Simulation summary

La$_2$Cu (space group Pnnm) by r²SCAN → mass density 5.908 g/cm³, average nearest-neighbor distance ⟨d$_{NN}$⟩ 2.905 Å, lattice parameter along the a axis 6.716 Å, lattice constant b 7.399 Å, length of lattice vector c 3.861 Å, average Cu-site bond length (6 nearest neighbors) 2.961 Å
TiN (titanium(III) nitride) (space group P$\bar{6}$m2) by r²SCAN → mass density 5.230 g/cm³, average nearest-neighbor distance ⟨d$_{NN}$⟩ 2.151 Å, lattice parameter along the a axis 2.892 Å, length of lattice vector c 2.713 Å, minimum pair distance r$_{min}$ around Ti sites 2.151 Å; vs experimental value: TiN (Fm-3m): density 5.43 g/cm³ (theoretical (fully dense) value)
ZnMoS$_4$ (space group P2/c) by GGA-PBEsol → mass density 4.002 g/cm³, average nearest-neighbor distance ⟨d$_{NN}$⟩ 2.271 Å, lattice parameter along the a axis 5.496 Å, lattice constant b 7.735 Å, length of lattice vector c 5.677 Å, conventional unit-cell parameter β 95.37 °
CaMgAsBr (space group P4/nmm) by r²SCAN → mass density 3.626 g/cm³, average nearest-neighbor distance ⟨d$_{NN}$⟩ 2.812 Å, lattice parameter along the a axis 4.597 Å, length of lattice vector c 9.502 Å, average Ca-site bond length (4 nearest neighbors) 2.917 Å